r2SCAN with independent particles and HSE06's gap, where absorption reaches 1 per μm predicts that LiThFeH5 [Imm2, no. 44] (gap: HSE06, wavelength: 589, thickness: 500) (remark: by direct transitions alone, 0.23 eV above the indirect gap) has an absorption onset (α = 1 μm⁻¹) of 1.23 eV. r2SCAN+rVV10 gives NaNi2AlO6 [P-31m, no. 162] a formation enthalpy of -1.7 eV atom⁻¹.